DFT results

Compound, Symmetry, Method, Elastic stiffness constant C33 [GPa], Elastic stiffness constant C44 [GPa], ħω_p (directional average) [eV], ω_p (basal plane) [eV], Unscreened plasma frequency along c [eV], Direction-averaged resistivity scaling figure of merit (ρ_0λ) [10⁻¹⁶ Ω m²]
V4W, "R-3m, No. 166", PBEsol, 280.0, 69.57, 6.840, 6.997, 6.514, 4.737
BaCu2Al3, "P6/mmm, No. 191", PBEsol, 144.1, 57.05, 4.813, 4.569, 5.266, 14.89